{"formula": "ordered In0.5Al0.5Sb", "sg": "No. 160", "case": "(11-20) surface, film thickness 6.8 Å", "xc": "revTPSS", "E_vac − E_VBM [eV]": 4.82}
{"formula": "NaPt3B", "sg": "No. 191", "xc": "DFT (LDA)", "near-Fermi-level density of states (DOS, window half-width ≈ 0.4 eV) [states/eV per atom]": 0.292}